[r2SCAN] orthorhombic OsVSi [Pnma], no spin: shear modulus G = 83 GPa, tensile modulus = 223 GPa
[r2SCAN] orthorhombic MgNa2Cl4 [Pbam]: shear modulus G = 14.8 GPa, tensile modulus = 38 GPa
[r2SCAN] tetragonal Rh2KSb2 [I4/mmm], no spin: shear modulus G = 23 GPa, tensile modulus = 59 GPa
[r2SCAN] hexagonal NiGdP [P63/mmc]: shear modulus G = 65 GPa, tensile modulus = 167 GPa
[r2SCAN] rhombohedral FeMgS2 [R-3m]: shear modulus G = 52 GPa, tensile modulus = 131 GPa
[r2SCAN] Na2In3 [P4/m]: shear modulus G = 10 GPa, tensile modulus = 26 GPa
[r2SCAN] PdAgCd2 [P4/mmm]: shear modulus G = 20 GPa, tensile modulus = 58 GPa
[r2SCAN] C1b NiMnSb: shear modulus G = 56 GPa, tensile modulus = 144 GPa
[r2SCAN] tetragonal CdTl2SiTe4 [I-42m]: shear modulus G = 11 GPa, tensile modulus = 29 GPa
[r2SCAN] SrBCCl [Cmce]: shear modulus G = 49 GPa, tensile modulus = 118 GPa
[r2SCAN] monoclinic Co2CrMo3B4 [C2]: shear modulus G = 192 GPa, tensile modulus = 472 GPa
[r2SCAN] monoclinic SiPN3 [Cc]: shear modulus G = 116.6 GPa, tensile modulus = 277 GPa
[PBE] Mg2Ga5 [I4/mmm]: shear modulus G = 27 GPa, tensile modulus = 69 GPa
[r2SCAN+U] Ac2AlTiO6 [I4/mmm]: shear modulus G = 88.6 GPa, tensile modulus = 230 GPa
[PBE] rhombohedral Ru7Ta4Ti3 [R-3m]: shear modulus G = 44.9 GPa, tensile modulus = 127 GPa
[PBE] hexagonal PtOs3Y2 [P63/mmc], no spin: shear modulus G = 71 GPa, tensile modulus = 191 GPa
[r2SCAN] hexagonal AuYSi [P63/mmc]: shear modulus G = 52.4 GPa, tensile modulus = 135 GPa
[r2SCAN] cubic Pd2ScY [Fm-3m]: shear modulus G = 25 GPa, tensile modulus = 71 GPa
[r2SCAN] ScPdSi [P-62m]: shear modulus G = 72 GPa, tensile modulus = 185 GPa
[r2SCAN+rVV10] NaMn2CrO6 [C2/m]: shear modulus G = 53 GPa, tensile modulus = 131 GPa
[r2SCAN] tetragonal IrNi [P4/mmm]: shear modulus G = 144 GPa, tensile modulus = 373 GPa
[r2SCAN] orthorhombic MgCaSi [Pnma]: shear modulus G = 44.2 GPa, tensile modulus = 104 GPa
[r2SCAN] monoclinic ordered Hg0.5Cd0.5O [C2/m]: shear modulus G = 14 GPa, tensile modulus = 40 GPa
[r2SCAN] orthorhombic ReTi2B3 [Cmcm]: shear modulus G = 225 GPa, tensile modulus = 531 GPa